At the a mean-field microkinetic model on r²SCAN+rVV10//rev-vdW-DF2 (worse than guessing on published processes) level, thermal ALD of Rh on Rh(111) from Rh(EtCp)(cod), then chd (doses: 10 Pa for 2 s then 100 Pa for 10 s, with 5 s purges, chd: 1,3-cyclohexadiene, cod: 1,5-cyclooctadiene) (remark: this model missed its lab check; the model has no sink for the precursor's carbon, so any that stays limits growth; the slab's lower magnetic state isn't used; no growth of Rh, with solid C favoured; that may be false, as this functional puts deposition too far uphill) shows a net Rh growth per cycle (200 °C) of 0.00 atoms/nm², a net Rh growth per cycle (300 °C) of 0.0076 atoms/nm² and a net Rh growth per cycle (400 °C) of 0.00 atoms/nm².